interstitial O in amorphous In-Zn oxide (In:Zn = 1:3), mean over sites
functional: DFT (r2SCAN)
remark: a learned potential made the glass; not checked against measurements; it may sooner change its charge at most sites; a lower hop is often missed
lowest single-hop barrier (charge 0, the O-O bond passes to another pair of O): 1.02 eV

anatase (TiO$_{2}$), N replacing O (NO), N↑ − N↓ equivalent to 1 μB at q = 0 and 0 μB at q = -1
functional: hybrid DFT (HSE06)
remark: one charge is never the lowest (negative U); such values missed their lab check
relaxation energy (charge 0, from the geometry of charge -1): 1.13 eV
Huang Rhys factor (charge 0, from the geometry of charge -1): 20
effective phonon energy (charge 0, along the 0/-1 configuration coordinate): 51 meV
relaxation energy (charge -1, from the geometry of charge 0): 1.18 eV
Huang Rhys factor (charge -1, from the geometry of charge 0): 19
effective phonon energy (charge -1, along the 0/-1 configuration coordinate): 56 meV

(101) face of α-cristobalite (SiO$_{2}$) bearing 4.9 single silanols (≡Si–OH) per square nanometre, reaction Mg-O-H* + AlMe3 → Mg-O-AlMe2* + CH4 (next cycle's ligand exchange; following O-H* + MgCp2 → O-Mg(C5H5)* + CpH and then O-Mg(C5H5)* + H2O → O-Mg(OH)* + CpH; the grafted Mg is bonded to two O and one OH of the surface), computational cell spanning 1.63 nm^2
functional: r2SCAN+rVV10
remark: not checked against measurements; the reference surface relaxed to a lower form; the starting fragment isn't quite the equation's; the surface rearranged as it relaxed
reaction energy (from the separated reactants to the separated products): -1.44 eV
reaction energy (from the separated reactants to the separated products, at the best site found): -1.52 eV
reaction energy (from the separated reactants to the adsorbed products, before desorption): -1.64 eV
desorption energy of the gaseous product: 0.20 eV

W(110) slab with a p(2×1) array of O adatoms in threefold-coordinated hollows (½ monolayer), O atom (in ClMoO2; bonded to Mo, and to W of the surface; one of 2 alike) of the adsorbed product of the step MoO2Cl2 → MoO2Cl* + Cl*, areal coverage of 0.88 per square nanometer
functional: r2SCAN+rVV10
remark: the product may have lower forms
bond length O-Mo: 1.82 Å
bond length O-W (to the surface): 2.04 Å
height above the adsorbate-free surface's top heavy atom: 1.0 Å

CH$_{3}$O(ads) → CH$_{3}$(ads) + O(ads) on Al-terminated NiAl(100)
functional: harmonic transition-state theory on rev-vdW-DF2
remark: this method missed its lab check on barriers
log10 of the forward rate constant in s⁻¹ (200 °C): -1.7
log10 of the forward rate constant in s⁻¹ (300 °C): 1.1
log10 of the forward rate constant in s⁻¹ (400 °C): 3.0
log10 of the backward rate constant in s⁻¹ (300 °C, per site at unit coverages): -11.0

Ga$_{2}$O$_{3}$ (amorphous), O atom (neighbours Ga at 1.82 Å (which has 5 O), Ga at 1.92 Å (5 O), Ga at 1.98 Å (5 O); 2.2 Å from the defect) at an O vacancy (charge 0; the missing O was bonded to 3 Ga; nearest metals Ga at 1.4 Å, Ga at 1.5 Å, Ga at 2.8 Å, Ga at 3.2 Å and Ga at 3.3 Å), 1 eV line broadening, absolute energy scale set by the measured peak of ZnO
functional: r2SCAN with a full core hole
remark: not checked against measurements; a learned potential made the glass
peak cross-section of the O K-edge absorption (1st of 3 peaks): 1.44 Mb
peak cross-section of the O K-edge absorption (2nd of 3 peaks): 0.72 Mb
peak cross-section of the O K-edge absorption (3rd of 3 peaks): 0.70 Mb

polar orthorhombic (Pca21) HfO2 with Se on 6.25% of the anion sites, stress-free, Hf32O60Se4 cell, single domain, axis 1 the long one and 3 along the polarization as counted from fluorite
functional: DFT (PBEsol)
remark: not checked against measurements
piezoelectric constant d33: -4.9 pm/V
piezoelectric constant d31: -3.1 pm/V
piezoelectric constant d32: 2.5 pm/V
piezoelectric constant d15: -1.1 pm/V
piezoelectric constant d24: 6.5 pm/V
piezoelectric constant d33,f of a clamped film (along c): -4.95 pm/V

adsorbed SiClCH₃ splitting into adsorbed CH₃ and SiCl on the C54-TiSi₂(131) slab (Si/Ti-terminated, axes a < b < c)
functional: rev-vdW-DF2
remark: this method missed its lab check
activation barrier from the adsorbed reactant: 1.33 eV